- C3 P1 Ta4 (space group P6_3/mmc): Meep, on r2SCAN+rVV10 wire-grid extinction ratio at 193 nm 26.4 dB, wire-grid transmittance at 193 nm 29 %
- C3 Cl2 Nb4 (space group P-3m1): Meep, on r2SCAN+D4 wire-grid extinction ratio at 193 nm 29.9 dB, wire-grid transmittance at 193 nm 27 %
- monoclinic yttrium oxytungstate, gap: HSE06, wavelength: 193, period: 100, width: 30, height: 150: Meep, on r2SCAN with the gap of HSE06 wire-grid extinction ratio at 193 nm 36.3 dB, wire-grid transmittance at 193 nm 27 %
- Cl2 Li2 Se2 Sn1 (space group R-3m), gap: own, wavelength: 193, period: 100, width: 30, height: 150: Meep, on r2SCAN wire-grid extinction ratio at 193 nm 24.9 dB, wire-grid transmittance at 193 nm 28 %